Simulation summary

NiPd4In in Cmmm was studied in HISS (remark: doubtful: it relaxed to a cell whose proportions differ from the given one's by over 8%), where its near-Fermi-level density of states (DOS, window half-width ≈ 0.2 eV) equals 0.244 states/eV per atom, its spin polarization near EF equals 0.48 % and its largest local magnetic moment (spin contribution) equals 0.988 Bohr magnetons. Within TM, MoAu4 in I4/mmm is found to have a near-Fermi-level density of states (DOS, window half-width ≈ 0.2 eV) of 0.458 states/eV per atom. PbCd2STe2 in Imm2 was studied in mBEEF (remark: doubtful: it includes the strain energy of another functional's geometry), where its formation energy per atom equals -0.5 eV atom⁻¹. MgB4 in Pnma was studied in MS-PBEl, where its computed bandgap equals 0.4 eV.